PET-MAD-S 1.6 (machine-learned potential) predicts that TaNb₂VC₄ [Pmmm] has a bulk modulus of 240 GPa. GGA-PBEsol gives BeCsAs [C2/m] a bulk modulus of 25 GPa. PET-OMAD-S (machine-learned potential) gives GaYSr [I4/mmm] a bulk modulus of 33 GPa. PET-MAD-S 1.6 (machine-learned potential) predicts that ordered In₀.₂Ga₀.₄Al₀.₄P [I4̄m2] has a bulk modulus of 77 GPa. MACE-MPA-0 (machine-learned potential) predicts that Ti₄BO [P2/m] has a bulk modulus of 129 GPa. PET-OMAD-S (machine-learned potential) predicts that SnCdLi₂S₄ [I4̄2m] has a bulk modulus of 40 GPa. HSE predicts that Cu6In2N [Fm-3m] has a bulk modulus of 107 GPa. PET-MAD-S 1.6+D3(BJ) (machine-learned potential) predicts that PtSr₂Se [P4/mmm] has a bulk modulus of 46 GPa. GGA-PBEsol gives ordered Ta₀.₅Nb₀.₅Cr₂ [F4̄3m] a bulk modulus of 254 GPa. GGA-PBEsol predicts that NiCoCu₁₀ [I4/mmm] has a bulk modulus of 177 GPa. PET-OMAD-S (machine-learned potential) predicts that B1 BaTe has a bulk modulus of 30 GPa. In experiments on it, the bulk modulus is 29.4 GPa (high-pressure x-ray diffraction). GGA-PBEsol gives SrPdZn2 [R3m] a bulk modulus of 55 GPa. PET-OMat-S (machine-learned potential) gives PbRhNb [F4̄3m] a bulk modulus of 145 GPa. HSE gives Mn2N [P63/mmc] a bulk modulus of 318 GPa. GGA-PBEsol predicts that YCuSn [P4/nmm] has a bulk modulus of 83 GPa. GGA-PBEsol predicts that Ga₄CdP₄S [R3m] has a bulk modulus of 80 GPa. HSE gives PtMoNb₂ [Fm3̄m] a bulk modulus of 239 GPa. PET-OMAD-S (machine-learned potential) predicts that GaIn₂Zr [P4/mmm] has a bulk modulus of 91 GPa. PET-OMat-S (machine-learned potential) gives HgZr₂Mg₂ [I4/mmm] a bulk modulus of 68 GPa. GGA-PBEsol predicts that NbCsNa₂O₄ [I4̄2m] has a bulk modulus of 40 GPa. PET-OMat-S (machine-learned potential) gives Ga₃PdIr₂ [P4/mmm] a bulk modulus of 177 GPa. SevenNet-0 (machine-learned potential) gives CuPdLaY [F4̄3m] a bulk modulus of 68 GPa. BEEF-vdW gives ZrS₂Br₂ [C2/m] a bulk modulus of 17 GPa. GGA-PBEsol predicts that Mo₂TiTa [Cmmm] has a bulk modulus of 214 GPa. MACE-MPA-0 (machine-learned potential) predicts that Cd2Be5Te7 [R3m] has a bulk modulus of 54 GPa. GGA-PBEsol predicts that ordered KTa₀.₇₅Nb₀.₂₅O₃ [Im3̄m] has a bulk modulus of 200 GPa. GGA-PBEsol gives Cs3KRb2Au3F3 [Cm] a bulk modulus of 15 GPa. SevenNet-l3i5+D3(BJ) (machine-learned potential) gives NbYO₄ [P2/c] a bulk modulus of 149 GPa. GGA-PBEsol predicts that HfZr3N [Pm-3m] has a bulk modulus of 147 GPa. GGA-PBEsol gives Ta3B2 [P4/mbm] a bulk modulus of 278 GPa. GGA-PBEsol gives OsLuSi₃ [I4mm] a bulk modulus of 140 GPa. GGA-PBEsol gives IrCuSiS₄ [Imma] a bulk modulus of 122 GPa.